First-principles data

When tetragonal Tl4S5Te (space group #87) is calculated with HSE06, the calculated band gap is 0.0 eV.

When rhombohedral MoAg (space group #166) is calculated with PBEsol+DMFT, the largest screened d-shell local moment in the paramagnetic phase is 0.166 μ_B, the maximum instantaneous local moment of a d shell is 1.820 μ_B and the quasiparticle mass renormalization is 1.155.

When tetragonal BaMg2LaCu (space group #123) is calculated with PBEsol, the density is 4.363 g/cm3, the average distance from each atom to its closest neighbor is 2.846 angstrom, the a is 5.215 angstrom, the c-axis length is 5.435 angstrom and the avg. NN distance at the Cu site (6 neighbors) is 2.644 angstrom.

When monoclinic MgLaAu2Zn2 (space group #12) is calculated with HSE06, the atomic volume is 21 A^3/atom.

We ran MACE-MPA-0 (machine-learned potential) on tetragonal Mn3Pt (space group #115) ((100) plane strained biaxially by +4.5%, remaining dimensions unchanged) (remark: doubtful) and found that its E(ε) − E(0) is 46.35 meV atom⁻¹ and its average in-plane stress (σxx + σyy)/2 (tensile > 0) is 11.07 GPa.

When monoclinic Cd5Hg2STe6 (space group #8) is calculated with HSE06, the a is 15.17 angstrom, the cell parameter along the b axis is 4.580 angstrom, the c-axis length is 13.68 angstrom, the density is 6.183 g/cm3, the average distance from each atom to its closest neighbor is 2.760 angstrom and the lattice angle β of the conventional cell is 95.57 degrees.

We ran PBEsol on HfNb3O8 (space group R-3m) (+1% biaxial strain in the (0001) plane) and found that its atomic volume is 10 A^3/atom.

When HfZr3STe7 (space group P3m1) (+1.6% biaxial strain in the (0001) plane, other dimensions held) is calculated with optB88-vdW, the DOS within ~0.4 eV of EF is 0.311 states/eV per atom.

We ran HSE06 on rhombohedral La2Rh3Cd (space group #166) and found that its minimum optical phonon frequency ω_min at the Γ point (imaginary modes negative) is 30.67 cm-1.

We ran r2SCAN on cubic ZrTiCo2 (space group #225) ((111) in-plane biaxial strain of -1.6%) and found that its atomic volume is 15 A^3/atom.

When cubic DyAuPd4 (space group #216) is calculated with HISS (remark: doubtful: the cell isn't fully relaxed), the atomic volume is 18 A^3/atom.

When trigonal Cd6S2SeTe3 (space group #156) (-1% strain applied along the [0001] axis) is calculated with HSE06, the calculated band gap is 1.0 eV.